Calculated properties

According to PBE+D3, In4Ga2Al2Sb3As5 (Amm2) (remark: doubtful: it includes the strain energy of another functional's geometry) has an energy of mixing from In2GaAlSb4 and In2GaAlAs4 in the Pmm2 structure of 17.81 meV/atom.
At the HSE06 hybrid DFT level, In2GaAlSb3As (Amm2) (remark: doubtful: it includes the strain energy of another functional's geometry) shows an energy of mixing from In2GaAlSb4 and In2GaAlAs4 in the Pmm2 structure of 13.12 meV/atom.
According to GGA-PBEsol, In2GaAlSb2As2 (Pmm2) (remark: doubtful: it includes the strain energy of another functional's geometry) has an energy of mixing from In2GaAlSb4 and In2GaAlAs4 in the Pmm2 structure of 25.01 meV/atom.